Simulation summary

Ge1 O4 Zr1 (Cmmm)
functional: LAK
remark: doubtful: it includes the strain energy of another functional's geometry
formation energy: -2.76 eV/atom

HfTi3O8 (Pm), +2% biaxial strain in the (001) plane
functional: RPBE
theoretical band gap: 2.78 eV

Ga3As2Sb (P3m1), +2% biaxial strain in the (0001) plane, other dimensions held
functional: PET-MAD-S 1.6 (machine-learned potential)
energy relative to the unstrained cell: 8.619 meV/atom
mean in-plane stress, positive in tension: 2.658 GPa

K1 La1 O6 Zr2 (Fm-3m)
functional: PBEsol
volume: 14.0 Å³/atom

Cd4 Hg2 S5 Se1 (P3m1), (11-20) biaxial strain, ε = +4.5%
functional: PBEsol
energy relative to the unstrained cell: 27.44 meV/atom
mean in-plane stress, positive in tension: 3.805 GPa

corundum-type In2O3
functional: PBEsol
remark: doubtful
hole mass (harmonic mean over directions): 1.631 m_e

SrCa4Fe2O8 (I4/mmm)
functional: PBE+U
formation energy: -2.65 eV/atom

Hf2 O6 Pb1 Sr1 (Amm2)
functional: MACE-MPA-0 (machine-learned potential)
volume: 14.4 Å³/atom